Formula	System	Functional	Remark	Result
aqueous oxidation of the Si-Ge bond of Si(OH)2-Ge on an edge of a ten-atom cage cut from silicon and capped with H, as on a (100) face, with Si elsewhere (a cluster model of SiGe) by HO2⁻	3 further explicit waters, etchant at 1 mol/L, multistep oxidation	LC-ωPBE-D3(BJ)/SMD//B3LYP-D4	this method missed its lab check; ωB97M-V's barriers for Ge and SiGe are far above those from measured etch rates	overall free-energy barrier ΔG‡ (25 °C, largest climb from the reactants or any earlier minimum) 55.5 kJ/mol; common logarithm of the transition-state theory (TST) rate per bond per second in 1 molar etchant at 25 °C 3.1
the aqueous oxidation of the Ge-Si bond of Ge(OH)-Si at a corner of a ten-atom cage cut from silicon and capped with H, as on a (111) face, with Si elsewhere (a cluster model of SiGe) by peracetic acid	3 further explicit waters, etchant at 1 mol/L, an alternative to the lowest path found, multistep oxidation	PBE0-D3(BJ)/SMD//B3LYP-D4	this method missed its lab check; ωB97M-V's barriers for Ge and SiGe are far above those from measured etch rates	overall free-energy barrier ΔG‡ (25 °C, largest climb from the reactants or any earlier minimum) 71.0 kJ/mol
aqueous cleavage of the Si-H bond of Si-H on the dimer of a nine-atom cage cut from Si(100) and capped with H (a cluster model of silicon) by F⁻ with NH4⁺	3 further explicit waters, etchant at 1 mol/L, its parts already together, an alternative to the lowest path found, direct path with no adduct	r²SCAN-D4/SMD//B3LYP-D4	this method missed its lab check	overall free-energy barrier ΔG‡ (25 °C, largest climb from the reactants or any earlier minimum) 111.0 kJ/mol
the aqueous cleavage of the Si-C bond of Si(OH)F2-CH2SiH3 (a cluster model of SiC or SiCO) by water (helped by ethylenediamine)	3 further explicit waters, etchant at 1 mol/L, an alternative to the lowest path found, associative path	LC-ωPBE-D3(BJ)/SMD//B3LYP-D4	this method missed its lab check	overall free-energy barrier ΔG‡ (25 °C, largest climb from the reactants or any earlier minimum) 136.6 kJ/mol
the aqueous cleavage of the Si-O bond of Si(OSiH3)2(CH3)-OSiH3 (a cluster model of a low-k organosilicate) by HF with H3O⁺	3 further explicit waters, etchant at 1 mol/L, its parts already together, a second alternative to the lowest path found, associative path	ωB97M-V/C-PCM//B3LYP-D4	this method missed its lab check	overall free-energy barrier ΔG‡ (25 °C, largest climb from the reactants or any earlier minimum) 99.5 kJ/mol
aqueous-phase Si-O bond-breaking reaction between the H₂PO₄⁻ anion and Si(OH)F₂-OH	3 further explicit waters, etchant at 1 mol/L, associative path	ωB97M-V/C-PCM//B3LYP-D4	this method missed its lab check	overall free-energy barrier ΔG‡ (25 °C, largest climb from the reactants or any earlier minimum) 43.5 kJ/mol; common logarithm of the transition-state theory (TST) rate per bond per second in 1 molar etchant at 25 °C 5.2
Si–Si bond scission by HF₂⁻ in water for the silicon model cluster SiH(SiH₃)₂–SiH₃	2 further explicit waters, etchant at 1 mol/L, associative path	ωB97M-V/SMD//B3LYP-D4	this method missed its lab check	overall free-energy barrier ΔG‡ (25 °C, largest climb from the reactants or any earlier minimum) 103.1 kJ/mol; common logarithm of the transition-state theory (TST) rate per bond per second in 1 molar etchant at 25 °C -5.3; log_10 of the per-bond second-order Eyring rate constant (M⁻¹ s⁻¹) at 25 °C in the dilute limit -5.3
acid hydrolysis of the Si–N bond in the silicon nitride cluster model SiF₃-N(SiH₃)₂ by H₃O⁺ in aqueous solution	1 further explicit water, etchant at 1 mol/L, associative path	ωB97M-V/SMD//B3LYP-D4	this method missed its lab check; with so few waters the barrier may be far off; ωB97M-V's Si-N barriers are far below those from measured etch rates	overall free-energy barrier ΔG‡ (25 °C, largest climb from the reactants or any earlier minimum) 86.5 kJ/mol; common logarithm of the transition-state theory (TST) rate per bond per second in 1 molar etchant at 25 °C -2.4; log_10 of the per-bond second-order Eyring rate constant (M⁻¹ s⁻¹) at 25 °C in the dilute limit -2.4
aqueous-phase scission of the silicon–nitrogen bond in SiF₃-N(CH₃)SiH₃ (a molecular model for SiCN) by the HF₂⁻ ion	3 further explicit waters, etchant at 1 mol/L, an alternative to the lowest path found, associative path	ωB97M-V/SMD//B3LYP-D4	this method missed its lab check; ωB97M-V's Si-N barriers are far below those from measured etch rates	overall free-energy barrier ΔG‡ (25 °C, largest climb from the reactants or any earlier minimum) 39.8 kJ/mol
Sc–O bond cleavage in Sc(OH)₂(H₂O)-OSc(OH)₂(H₂O) (a cluster model of Sc₂O₃) by HF in aqueous solution	3 further explicit waters, etchant at 1 mol/L, a path on which the metal first binds the new group	r²SCAN-D4/SMD//B3LYP-D4	this method missed its lab check; the metal has fewer neighbors than in many solids, so may react far more easily than its film; the metal may hold too few waters; ωB97M-V's barriers on metals are below measured ones; forms with a further bridge, which can be much lower, were left out	overall free-energy barrier ΔG‡ (25 °C, largest climb from the reactants or any earlier minimum) 34.1 kJ/mol; common logarithm of the transition-state theory (TST) rate per bond per second in 1 molar etchant at 25 °C 6.8
the aqueous oxidation of the Si-Si bond of SiH(SiH3)2-SiH3 (a cluster model of silicon) by HO2⁻	2 further explicit waters, etchant at 1 mol/L, multistep oxidation	ωB97M-V/SMD//B3LYP-D4	this method missed its lab check	overall free-energy barrier ΔG‡ (25 °C, largest climb from the reactants or any earlier minimum) 55.3 kJ/mol; common logarithm of the transition-state theory (TST) rate per bond per second in 1 molar etchant at 25 °C 3.1; log_10 of the per-bond second-order Eyring rate constant (M⁻¹ s⁻¹) at 25 °C in the dilute limit 3.1
the aqueous oxidation of the Si-Si bond of Si(OH)3-Si(GeH3)3 (a cluster model of SiGe) by H2O2	3 further explicit waters, etchant at 1 mol/L, multistep oxidation	ωB97M-V/C-PCM//B3LYP-D4	this method missed its lab check	overall free-energy barrier ΔG‡ (25 °C, largest climb from the reactants or any earlier minimum) 106.7 kJ/mol; common logarithm of the transition-state theory (TST) rate per bond per second in 1 molar etchant at 25 °C -5.9
Si–N bond cleavage in SiF₃-NHSi(CH₃)₃ (a cluster model of SiCN) by H₃PO₄ in aqueous solution	3 further explicit waters, etchant at 1 mol/L, associative path	PBE0-D3(BJ)/SMD//B3LYP-D4	this method missed its lab check; rough, as its top isn't a saddle; ωB97M-V's Si-N barriers are far below those from measured etch rates	overall free-energy barrier ΔG‡ (25 °C, largest climb from the reactants or any earlier minimum) 63.4 kJ/mol; common logarithm of the transition-state theory (TST) rate per bond per second in 1 molar etchant at 25 °C 1.7
Ga–N bond cleavage in GaF₂(H₂O)-NHGa(OH)₂(H₂O) (a cluster model of GaN) by H₃PO₄ in aqueous solution	3 further explicit waters, etchant at 1 mol/L, a path on which the metal first binds the new group	PBE0-D3(BJ)/SMD//B3LYP-D4	this method missed its lab check; the metal has fewer neighbors than in many solids, so may react far more easily than its film; the metal may hold too few waters; ωB97M-V's barriers on metals are below measured ones; forms with a further bridge, which can be much lower, were left out	overall free-energy barrier ΔG‡ (25 °C, largest climb from the reactants or any earlier minimum) 62.1 kJ/mol; common logarithm of the transition-state theory (TST) rate per bond per second in 1 molar etchant at 25 °C 1.9
the aqueous oxidation of the Si-As bond of Si(OH)3-AsH2 (a cluster model of arsenic-doped silicon) by peracetic acid	3 further explicit waters, etchant at 1 mol/L, a second alternative to the lowest path found, multistep oxidation	LC-ωPBE-D3(BJ)/SMD//B3LYP-D4	this method missed its lab check	overall free-energy barrier ΔG‡ (25 °C, largest climb from the reactants or any earlier minimum) 104.0 kJ/mol
In-P hydrolysis step in acidic wet etching of InP (modeled by the In(OH)₂(H₂O)-PH₂ cluster) with aqueous H₃O⁺	no further explicit waters, etchant at 1 mol/L, hydrolysis	r²SCAN-D4/SMD//B3LYP-D4	this method missed its lab check; the metal has fewer neighbors than in many solids, so may react far more easily than its film; the metal may hold too few waters; with so few waters the barrier may be far off; ωB97M-V's barriers on metals are below measured ones	overall free-energy barrier ΔG‡ (25 °C, largest climb from the reactants or any earlier minimum) 97.7 kJ/mol; common logarithm of the transition-state theory (TST) rate per bond per second in 1 molar etchant at 25 °C -4.3